DFT results

Within HSE06 hybrid DFT, trigonal TlCu$_3$O$_2$ [P$\bar{3}$m1] (remark: doubtful: two programs disagree under PBEsol) is found to have a ΔH$_f$ of -0.49 eV per atom.
Within optPBE-vdW, cubic VMnFeSn [F$\bar{4}$3m] is found to have a ΔH$_f$ of -0.03 eV per atom.
Pt2PdCu3 [P4/mmm] was studied in DFT (PBEsol), where its ΔH$_f$ equals -0.11 eV per atom.
tetragonal Sr$_2$CaMg$_3$ [P4/mmm] was studied in SevenNet-0 (machine-learned potential), where its ΔH$_f$ equals -0.05 eV per atom.
hexagonal CaCdOSe [P6$_3$mc] was studied in HSE06 hybrid DFT (remark: doubtful: it includes the strain energy of another functional's geometry), where its ΔH$_f$ equals -1.73 eV per atom.
orthorhombic Rh$_2$CuIn$_3$ [Cmmm] was studied in DFT-LDA (remark: doubtful: it includes the strain energy of another functional's geometry), where its ΔH$_f$ equals -0.25 eV per atom.
VIn3O4Cl4 [Fmm2] was studied in r2SCAN+D3(BJ), where its ΔH$_f$ equals -1.82 eV per atom.
Within HSE06 hybrid DFT, monoclinic ordered TiSi$_{0.5}$Ge$_{0.5}$ [P2/m] is found to have a ΔH$_f$ of -0.54 eV per atom.